## Y4C3 (space group I-43d)
DFT (PBEsol) results
bulk modulus B0: 86 GPa